DFT results

PtZr$_{3}$S$_{8}$ [R-3m], neutral O interstitial defect (O$_{\mathrm{i}}$), periodic cell with 24 atoms; r2SCAN+rVV10; net spin moment of the cell: 1.926 μB; largest spin moment on one atom: 1.192 μB
CeY$_{2}$H$_{9}$ [P-3m1]; GGA-PBE (remark: doubtful); density of states within about 0.4 eV of the Fermi level: 0.450 states/eV per atom; spin polarisation near the Fermi level: 70.69 %
cubic BaTiO3 [Pm-3m]; PET-OMAD-S (machine-learned potential); shear modulus (Hill average): 110.2 GPa; Young's modulus (Hill average): 272.1 GPa; elastic constant C11: 295.9 GPa; elastic constant C12: 108.0 GPa; elastic constant C44: 122.6 GPa; Poisson's ratio (Hill average): 0.234 [measured: Young's modulus = 120 GPa (cubic, ceramic, above Tc), C11 = 214 GPa (cubic), C12 = 140 GPa (cubic), C44 = 119 GPa (cubic); BaTiO3 (P4mm): Poisson's ratio = 0.325 (298 K); BaTiO3 (tetragonal, P4mm): shear modulus = 67 GPa (293 K, polycrystal average from single-crystal data)]
Pt$_{2}$GeSi [Pmc2$_{1}$], (010)-oriented surface, 17.9 Å thin film; PET-MAD-S 1.6 (machine-learned potential); surface energy: 1.78 J/m2
AlB2-type HfB2 [P6/mmm], (11-20) surface, 4.7 Å film; vdW-DF; density of states within about 0.2 eV of the Fermi level: 0.388 states/eV per atom
Zn$_{2}$SeS [P-4m2]; PET-OMAD-S+D3(BJ) (machine-learned potential); energy of mixing from ZnSe and ZnS in the F-43m structure: 8.193 meV/atom
Cd$_{6}$Te$_{5}$S [P31m]; GGA-PBEsol; volume: 32.5 Å³/atom
aluminum oxide [R3m], (11-20)-oriented surface, 4.5 Å thin film; SCAN (remark: doubtful: it includes the strain energy of another functional's geometry); surface energy: 1.73 J/m2 [measured: Al2O3 (phase not stated): mean surface energy = 0.905 J/m² (polycrystal)]
AlN [Fm-3m], (001) surface, 6.1 Å film; r²SCAN; ionization potential: 5.01 eV [measured: AlN (P63mc): ionisation energy = 9.5 eV (air-exposed epitaxial film, unchanged after sputter and anneal, synchrotron ARUPS)]
scandium aluminate [R3c]; LDA; theoretical band gap: 4.76 eV
Ge$_{4}$Si$_{3}$C [Cm], (010)-oriented surface, 3.8 Å thin film; PET-OMat-S (machine-learned potential); surface energy: 0.67 J/m2
PdFeSi$_{4}$ [R-3m], neutral Si vacancy defect (Vac$_{\mathrm{Si}}$) (7-fold site), 24-atom supercell, elemental reference states; WC (remark: doubtful: it includes the strain energy of another functional's geometry); formation energy: 1.51 eV
β-Sn [I41/amd], (110) surface, 4.2 Å film; LDA (remark: doubtful: it includes the strain energy of another functional's geometry); surface energy: 0.63 J/m2 [measured: Sn (I41/amd): mean surface energy = 0.685 J/m² (in Sn vapour, wire stretching)]
NaLi$_{4}$F$_{5}$ [I4/mmm], Zn dopant on a Li site (Zn$_{\mathrm{Li}}$) (site 1 of 2), substitution level 1/20; r²SCAN; substitution energy: 5.29 eV
AlCuNi [I4mm], Ga dopant on an Al site (Ga$_{\mathrm{Al}}$), substitution level 1/9; GGA-PBEsol; lattice constant a: 2.906 Å; lattice constant c: 8.340 Å; mean distance from the doped site to its 14 nearest neighbours: 2.648 Å; change in volume per atom: 0.204 %
AgMoRb$_{2}$Cl$_{6}$ [Fm-3m], neutral Mo-on-Cl antisite defect (Mo$_{\mathrm{Cl}}$), periodic cell with 30 atoms; GGA-PBEsol (remark: doubtful); net spin moment of the cell: 7.997 μB; largest spin moment on one atom: 2.442 μB
PtIrSi$_{2}$ [Pmn2$_{1}$]; rev-vdW-DF2; bulk modulus: 204 GPa
magnesium titanate [C2/m], neutral O vacancy defect (Vac$_{\mathrm{O}}$) (5-fold site), 30-atom supercell, elemental reference states; SevenNet-l3i5 (machine-learned potential); formation energy: 6.01 eV
ZnMgO$_{2}$ [P-4m2]; PET-OMat-S (machine-learned potential); shear modulus (Hill average): 45.61 GPa; Young's modulus (Hill average): 121.5 GPa; energy of mixing from ZnO and MgO in the F-43m structure: -11.71 meV/atom
MnP-type nickel germanide, (001)-oriented surface, 5.7 Å thin film; GGA-PBEsol; surface energy: 1.59 J/m2
Sn$_{2}$GeSiO$_{8}$ [C2]; HSE06@PBE; theoretical widest gap near the Fermi level: 4.471 eV; theoretical gap between filled and empty levels: 4.471 eV
GeSiO4 [Cmmm], neutral Ge vacancy, 24-atom cell; r²SCAN; mean outward shift of the defect site's first shell of neighbours: 0.077 Å; largest shift of a host atom: 0.113 Å
rubidium chloride [R-3m], S dopant on a Cl site (S$_{\mathrm{Cl}}$), doped at 1 in 16, biaxially strained by +1% in the (111) plane; rVV10; net spin moment of the cell: 0.998 μB; largest spin moment on one atom: 0.488 μB
boron phosphide [P-6m2]; HSE06@PBE; theoretical band gap: 1.07 eV [measured: BP (zinc blende, F-43m): band gap = 2.0 eV]